Computed values

Formula & System & Theory & Remark & Result \\
\hline
(111)-oriented TiN with one NH on every N site of the next growth layer & surface Ti atom (bonded to 5 N, and to N of the adsorbate; 1.1 Å below the adsorbate-free surface's top heavy atom; one of 2 alike) beside adsorbed atomic N, at a coverage of 1.08/nm² & PBEsol ΔSCF on r2SCAN+rVV10 geometries & its lab check passed, but had no case like this; an idealized termination; its calibration, in a metal, may not carry over; a bond of the surface opens & E$_{B}$(Ti 2p3/2) (E$_{F}$ = 0, calibrated to one experimental line) 454.68 eV \\
(001)-oriented anatase TiO$_{2}$ after surface hydroxylation (4.7 × 10¹⁴ terminal OH groups/cm²) & surface Ti atom (bonded to 5 O, and to N of the adsorbate; 1.6 Å below the adsorbate-free surface's top heavy atom) beside intact adsorbed benzotriazole, at a coverage of 0.78/nm² & r2SCAN ΔSCF on r2SCAN+rVV10 geometries & its lab check passed, but had no case like this; the real surface's full reconstruction is left out; its calibration, in a metal, may not carry over; less sure for a transition metal in a compound & E$_{B}$(Ti 2p3/2) (adsorbate-free surface E$_{vac}$ = 0, calibrated to one experimental line) 463.47 eV \\